- reaction Si2Cl6* → 2 SiCl3* on Ni/Si-terminated NiSi(010) (axes b < a < c): RPBE//rev-vdW-DF2 (remark: a lower path, on which other bonds change too, may exist; DFT didn't follow the whole path) transition-state energy relative to the gas-phase reactant 1.37 eV
- Si(100)-(2×1), with one F on each dimer atom, C atom (bonded to H, 2 C and Zr; one of 5 alike) of intact adsorbed ZrCp(NMe2)3, coverage 0.85 per nm²: r2SCAN ΔSCF on r2SCAN+rVV10 geometries (remark: its lab check passed, but had no case like this; at best metastable, as a reacted form is lower) C 1s binding energy (referenced to the vacuum level of the adsorbate-free surface, calibrated to one measured line) 290.71 eV
- Ti5Si3 [P63/mcm, hexagonal], vacancy-mediated migration of chromium, at a Ti lattice site with a paired Ti vacancy, rich limits bounded by the pure elements or by spontaneously forming vacancies, no competing compounds included: PBEsol on r2SCAN geometries (remark: the same calculation in r2SCAN missed its lab check; diffusion in real samples may be far faster) activation energy of diffusion with equilibrium vacancies, Ti-rich 6.06 eV, activation energy of diffusion with equilibrium vacancies, Si-rich 4.72 eV
- H interstitial near the amorphous Al2O3/bixbyite In2O3(001) interface, at a depth of 2.1 Å inside bixbyite In2O3 measured from interface 1, with 1 O bond(s) in the +1 charge state and 1 In bond(s) in the -1 charge state: r2SCAN (remark: one site in one model; shallow levels aren't counted; its depth differs with its charge) energetically favored defect charge across the full bandgap of bixbyite In2O3 1 e
- bare InN(10-10), neutral Zn atom on In's site, in-plane supercell area 1.61 nm²: RPBE//r2SCAN+rVV10 (remark: r2SCAN+rVV10 missed its lab check; may include the trapping of the dopant's carrier) segregation energy from the sixth atomic layer to the top atomic layer, negative if favourable -0.98 eV, subsurface segregation energy from layer 6 to layer 2, negative if favored -0.13 eV, ΔE_seg from layer 6 to layer 3, negative when the atom prefers layer 3 -0.23 eV, fourth-layer segregation energy, referenced to the sixth layer, negative if favourable -0.03 eV
- a-In-Zn-O (cation ratio In:Zn = 1:2), In atom (bonded to 6 O; to 7 O without the defect; 2.45 Å from the defect) at interstitial H (charge +1; as a hydroxyl; nearest metals Zn at 2.3 Å, Zn at 2.4 Å, In at 2.5 Å, Zn at 2.5 Å and Zn at 2.6 Å): r2SCAN (remark: such values missed their lab check, which had only other elements; a learned potential made the glass) QCC C_Q for In-115 -141 MHz, electric-field-gradient (EFG) asymmetry η 0.87
- W in fcc Cu at the Σ = 11 symmetric tilt boundary, GB plane (332), rotation axis [1-10], Γ = 1/1.20 atoms/nm²: PBEsol (remark: only its sign in r2SCAN was checked against measurements) solute-induced change in the work of separation per solute atom in the Rice-Wang model, solute staying where cleavage leaves it (negative = embrittling) 0.80 eV
- unsupported (111) nanosheet comprising 6 cationic layers of orthorhombic Pca21-Hf0.5Zr0.5O2, polar axis c, Hf and Zr in alternate planes, 1×2 cell, with 2 × (OH⁻ added on the positive face and H⁺ added on the negative face), doped with 1 Si for Hf per 91 Å² cell, dopants in the outermost cation layer at the polarization's positive face: r2SCAN on r2SCAN+rVV10 geometries (remark: the same calculation in r2SCAN+rVV10 missed its lab check; includes a lasting rearrangement of the host) segregation energy relative to the film center (negative = favorable) -1.554 eV per Si
- noncentrosymmetric orthorhombic Pca2₁ polymorph of Hf0.5Zr0.5O2, film orientation (011), biaxial strain -1%, one Hf16Zr16O64 SQS, switching path: uniform, via Pbcm, oxygen through the cation planes: r2SCAN (remark: the same calculation in r2SCAN+rVV10 missed its lab check; real films switch at far lower fields) intrinsic coercive field for forward switching, from the steepest slope of the energy path 16.7 MV/cm, intrinsic E_c from the steepest slope of the path (backward) 16.8 MV/cm
- the (100) surface of rock salt (Fm-3m) AlN, with water at a chemical potential of -1.0 eV from a free molecule's energy at 0 K, lowest termination found: r2SCAN+rVV10 (remark: not checked against measurements) Γ_H2O 9.2 H2O per nm²
- initially bare α-Al2O3(1-102), after replacing 1.6 O per nm² by S, 1.22 nm² cell: RPBE//r2SCAN+rVV10 E_vac(modified) − E_vac(unmodified), each relative to the potential deep in the slab 0.71 eV
- β-Ga2O3, iron dopant on a gallium site paired with a lithium dopant on a gallium site, charge 0, spin 5/2, on the Ga site with 4 O at a mean 1.84 Å and the Ga site with 6 O at a mean 2.00 Å, about C1 symmetry, nucleus: O with 1 Li at 2.00 Å and 2 Ga at 2.01 to 2.02 Å, 4.3 Å from the atom with the most spin: HSE06 isotropic part of the ¹⁷O hyperfine tensor -9.70 MHz, ¹⁷O anisotropic hfi parameter (A∥ − a)/2 -27.0 MHz, C_Q(¹⁷O) -14.8 MHz, EFG asymmetry (V_xx − V_yy)/V_zz 0.21, integrated spin magnetization in the atom's Voronoi volume 0.925 electrons, site-projected net spin of s character (PAW sphere) 0.013 electrons
- parallel bilayer of Bi2Se3 in AbCaB AbCaB stacking, stacking order: bottom → top, anions: uppercase: rev-vdW-DF2 (remark: not checked against measurements) in-plane rigid-layer mode frequency 8.7 cm⁻¹, layer-breathing phonon frequency with the layers treated as rigid 19.4 cm⁻¹
- gaseous LaCl2Br, name: bromodichlorolanthanum: binary-encounter-Bethe (BEB) theory on G0W0 levels//ωB97X-D3(BJ) (remark: not checked against measurements) electron-impact TICS at 12 eV 0.620 Å², electron-impact TICS at 15 eV 3.75 Å², electron-impact TICS at 20 eV 7.95 Å², electron-impact TICS at 30 eV 12.9 Å², electron-impact TICS at 50 eV 16.4 Å², electron-impact TICS at 70 eV 16.8 Å²
- a-In-Zn-O (cation ratio In:Zn = 1:1), Zn atom (bonded to 5 O at 1.94 to 2.23 Å), no defects, quench #6: r2SCAN with semicore states (remark: such values missed their lab check; a learned potential made the glass) electric quadrupole interaction constant C_Q(⁶⁷Zn) -17.5 MHz
- near-interface interstitial H atom in the Al2SiO5-on-GaN(0001) stack, in the GaN layer, 3.9 Å from its Ga-polar (0001) boundary with Al2SiO5 (interface 1), +1 state bonded to 1 N, -1 state to 3 Ga: HISS (remark: one site in one model; the H stays a proton, with its electrons on the stack's own atoms; its depth differs with its charge; the same calculation in HSE06 missed its lab check) effective Hubbard correlation energy U of the defect at charge 0 -1.34 eV
- (0001) surface of β-Si3N4 bearing 6.0 NH2 and 6.0 NH per nm², one impact of a neutral 50 eV Ar atom, normal incidence (θ = 0°), target point 0.1 Å from the highest Si atom, passing 0.52 Å from H 0.9 Å above the top and 0.98 Å from N at top level, slab held at 0 K, depth below the uppermost host atom (negative values above it): r2SCAN molecular dynamics (remark: one trajectory, not a mean) kinetic energy carried by the projectile 0.8 fs into the trajectory 50.01 eV, kinetic energy carried by the projectile 5 fs into the trajectory 49.95 eV, kinetic energy carried by the projectile 9.2 fs into the trajectory 49.22 eV, kinetic energy carried by the projectile 13.4 fs into the trajectory 44.71 eV, kinetic energy carried by the projectile 17.9 fs into the trajectory 34.64 eV, kinetic energy carried by the projectile 23.2 fs into the trajectory 26.43 eV
- MoSi2 [P6222], C40 structure, in tension along [0001], other stresses relaxed: RPBE (remark: treated as a metal, though r2SCAN gives it a small gap) tensile Cauchy stress σ at a strain of 1% 3.29 GPa, tensile Cauchy stress σ at a strain of 2.5% 7.77 GPa, tensile Cauchy stress σ at a strain of 5% 14.0 GPa, tensile Cauchy stress σ at a strain of 7.5% 19.0 GPa, tensile Cauchy stress σ at a strain of 10% 22.7 GPa, tensile Cauchy stress σ at a strain of 12.5% 25.6 GPa
- tetragonal SrTiO3 [I4/mcm], Co on Ti's site, charge +1, spin 1, about C1 symmetry, nucleus: Ti with 6 O at 1.84 to 2.11 Å, 3.96 Å from the atom with the most spin: r2SCAN on HSE06 geometries (remark: a lower, rearranged state exists; some of the distortion may be the host's own) integrated spin magnetization in the atom's Voronoi volume -0.001 electrons
- gas-phase dissociative ionization e⁻ + VH(OEt)3 → V(OEt)3⁺ + H + 2 e⁻: r2SCAN-D4//ωB97X-D3(BJ) (remark: not checked against measurements) 0 K thermochemical threshold energy 8.37 eV
- RhAl [Pm-3m], P trapped at a vacancy of Rh, P next to 8 Al and 6 Rh, including the vacancy's formation, P taken from PH3 with release of H2, removed Rh referred to the pure element: PBEsol on rescaled r2SCAN geometries (remark: not checked against measurements) solution energy without ZPE correction 3.22 eV, E_sol incl. r2SCAN ZPE 3.02 eV
- AlTi2N [P63/mmc, hexagonal], chlorine trapped by the aluminum vacancy, Cl neighboring 3 Ti, incl. Al vacancy formation, μ_Cl from HCl with H2 as product, μ_Al from pure Al: PBEsol on rescaled r2SCAN geometries (remark: not checked against measurements) solution energy without ZPE correction 2.18 eV, E_sol incl. r2SCAN ZPE 2.17 eV
- hydroxylated α-cristobalite SiO2(101) (single silanols, 4.9 OH/nm²), reaction O-W(NtBu)2(NMe2)* + N2H4 → O-W(NtBu)2(NHNH2)* + HNMe2 (co-reactant's ligand exchange; following O-H* + W(NtBu)2(NMe2)2 → O-W(NtBu)2(NMe2)* + HNMe2; the grafted W is bonded to one O of the surface), A_cell = 1.63 nm²: r2SCAN+rVV10 (remark: charges from the smooth valence density) effective Bader charge at the TS geometry of the W atom taking part in the reaction 2.53 e, effective Bader charge at the TS geometry of the H atom taking part in the reaction 0.50 e
- non-crystalline In–Ga–Zn oxide with [In]:[Ga]:[Zn] = 2:1:3, O atom (neighbours Ga at 1.85 Å (which has 4 O), In at 2.19 Å (6 O), In at 2.24 Å (6 O), In at 2.39 Å (6 O)), quenched sample no. 1, free of defects, convolved with a 1 eV broadening function, energies calibrated on the observed peak of ZnO: LAK with a full core hole on r2SCAN geometries (remark: not checked against measurements; a learned potential made the glass) absolute height of the 1st of 2 peaks in the oxygen K-edge absorption spectrum 1.20 Mb, oxygen K-edge photoabsorption cross section at peak 2 of 2 0.84 Mb
- Si-Si bond of SiH2-Si on an edge of an H-terminated ten-atom silicon cluster (a (100) surface model), oxidized by H2O2 in the presence of NH3 in water, stepwise oxidation mechanism, with 3 additional explicit waters, etchant as a preformed complex at 1 M: PBE0-D3(BJ)/SMD//B3LYP-D4 (remark: this method missed its lab check; the change with temperature is unreliable) common logarithm of the transition-state theory (TST) rate per bond per second with 1 molar pre-associated etchant at 80 °C 0.0
- gaseous Zr(OMe)4(OMe2), name: (dimethyl ether)tetramethoxozirconium: ωB97X-D3(BJ) zero point energy (ZPE) 6.767 eV
- the third transition state in the aqueous cleavage of the Y-O bond of YCl2(H2O)-OY(OH)2(H2O) (a cluster model of Y2O3) by H3PO4, 3 further explicit waters, etchant at 1 mol/L, a path on which the metal first binds the new group; at this point: H transfer: ωB97M-V/SMD//B3LYP-D4 WBI of the Y–O bond to the leaving group 0.27, charge of the central Y in Knizia's intrinsic atomic orbital scheme 1.18 e, leaving O atom charge (IAO) -0.74 e
- solid Hf2(acac)2(OiPr)6, molecular crystal, space group P-1, 1 formula unit per primitive cell, hypothetical packing copied from the Zr analogue: rev-vdW-DF2 calculated density 1.708 g/cm3, lowest zone-center optical phonon frequency 25 cm⁻¹
- reaction H2O* + O* → 2 OH* on Si-terminated TaSi2(10-12) precovered with 11.8 O per nm², slab cell with a surface area of 1.53 nm²: rev-vdW-DF2 (remark: this method missed its lab check on clean surfaces' barriers; the layer has a lower arrangement that the search missed; the surface itself rearranges; the layer rearranges into a lower form than its reference; the barrier may be too low, as DFT didn't follow the whole path) TS energy shift, covered minus clean surface, gas-referenced -0.31 eV
- vacancy-compensated Sr-doped Pca2₁ Hf0.5Zr0.5O2, Sr on 6.25% of cation sites and vacancies on 3.12% of O sites, (001) film, equibiaxial strain +2%, one SQS realization (Hf15Zr15Sr2O62), lowest unconstrained path found for polarization switching in 32 f.u.: r2SCAN+rVV10 (remark: not checked against measurements; the path passes a structure below both polar states) energy barrier for polarization reversal 29.5 meV per formula unit
- Hf [P63/mmc, hexagonal], V solute atom at an Hf lattice site near the I2 SF on (0001): r2SCAN m_V at the fault-plane nearest site 2.29 μ_B, magnetic moment of the vanadium atom at a site remote from the fault plane 2.26 μ_B
- S vacancy with added Cl near the interface of amorphous HfO2 on monolayer WS2, d = 1.5 Å from interface 1 into ML WS2: r2SCAN+rVV10 (remark: one site in one model; not checked against measurements) passivation reaction energy (negative = exothermic) with Cl2 molecules as the reservoir, E_F at mid-gap of monolayer WS2 -2.38 eV, passivation reaction energy (negative if exothermic) from HCl, releasing 1/2 H2 (Fermi level at mid-gap of monolayer WS2) -1.42 eV